DFT results

formula; symmetry; case; method; remark; total spin magnetic moment of the cell [μ_B]; maximum local spin moment [μ_B]
TlCuMnSe2; I-4m2; Al substituting for Mn, 1 in 5; r²SCAN; not the ground state; 19.04; 4.260